{"compound": "CdZnSb2", "space_group": "P21/c", "method": "r2SCAN+rVV10", "magnetic moment per atom [μB per atom]": 0.00}
{"compound": "Ba3LiSi3Zn2", "space_group": "P-62m", "method": "r2SCAN+rVV10", "magnetic moment per atom [μB per atom]": 0.00}
{"compound": "HfSTe", "space_group": "P2/m", "method": "r2SCAN+rVV10", "magnetic moment per atom [μB per atom]": 0.00}
{"compound": "CaMgP8", "space_group": "C2221", "method": "r2SCAN+rVV10", "magnetic moment per atom [μB per atom]": 0.00}